Calculated properties

compound & symmetry & case & method & magnetic moment per atom [Bohr magnetons per atom] \\
\hline
RhCoNiAl3 & P3m1 & (11-20) surface, 8.2 Å film & r²SCAN & 0.19 \\